r²SCAN molecular dynamics gives the recoil ejection of H from the surface of H-terminated Si(110) (one H per surface Si) after addition of 3.2 HCl per nm² (outward normal impulse on the hydrogen atom, bound to 1 surface silicon atom and recessed 0.97 Å from the highest atom, recoil energy 4.168 eV, one trajectory in a 1.25 nm² cell at 0 K) a peak restoring force on H of 3.00 eV/Å, a H rise at F_max of 1.15 Å, a polar ejection angle θ as the H clears the surface of 40 deg, an in-plane kinetic energy of H on leaving the surface of 0.10 eV, an Ek(slab) when the H gets clear of the surface of 0.10 eV and a maximum atomic displacement in the slab as the H atom clears the surface of 0.22 Å.